According to r2SCAN, the (11-2) Th2NiRu surface (space group P21/m) (nonmagnetic calculation) has a surface energy of 1.22 J/m².
At the r2SCAN level, the (121) BaPd5Si2 surface (space group Immm) shows a surface energy of 1.05 J/m².
At the r2SCAN+rVV10 level, the (10-13) CsMo3Cl7 surface (space group P-31c) (remark: perhaps lowered by a distortion) shows a surface energy of 0.21 J/m².
According to r2SCAN+rVV10, the (101) I3Br surface (space group P-1) has a surface energy of 0.14 J/m².
According to r2SCAN, the (12-32) Y2Zn16In surface (space group R3m) has a surface energy of 1.19 J/m².
According to r2SCAN, the (10-11) LaPdSb surface (space group P63/mmc) has a surface energy of 0.99 J/m².
At the r2SCAN+rVV10 level, the (110) Ti4ZnBi2 surface (space group I4/mcm) shows a surface energy of 1.08 J/m².
According to r2SCAN+rVV10, the (101) Bi2Ga4S9 surface (space group P21/m) has a surface energy of 0.36 J/m².